the gas-phase oxygen transfer RhH(CO)3 + N2O → RhH(O)(CO)3 + N2 was studied in transition-state theory with Eckart tunneling on PW6B95-D3(BJ)//ωB97X-D3(BJ) (remark: the same calculation in ωB97M-V missed its lab check on rates; part of the path wasn't followed, so the barrier may be higher; a far lower saddle may exist), where its log10 of the bimolecular rate constant in cm³/(molecule·s) at 100 °C (high-pressure limit) equals -40.6, its log10 of the bimolecular rate constant in cm³/(molecule·s) at 200 °C (high-pressure limit) equals -34.6, its log10 of the bimolecular rate constant in cm³/(molecule·s) at 300 °C (high-pressure limit) equals -30.7 and its log10 of the bimolecular rate constant in cm³/(molecule·s) at 400 °C (high-pressure limit) equals -28.0. the formation of Ir(CH2CHCH2)(C2H5)I(CO)3 from Ir(CH2CHCH2)(CO)3 and CH3CH2I by gas-phase oxidative addition was studied in transition-state theory with Eckart tunneling on PW6B95-D3(BJ)//ωB97X-D3(BJ) (remark: the same calculation in ωB97M-V missed its lab check on rates; may be far slower at low pressure; backside and radical paths weren't searched), where its log10 of the bimolecular rate constant in cm³/(molecule·s) at 100 °C (high-pressure limit) equals -37.3, its log10 of the bimolecular rate constant in cm³/(molecule·s) at 200 °C (high-pressure limit) equals -32.6, its log10 of the bimolecular rate constant in cm³/(molecule·s) at 300 °C (high-pressure limit) equals -29.5 and its log10 of the bimolecular rate constant in cm³/(molecule·s) at 400 °C (high-pressure limit) equals -27.3.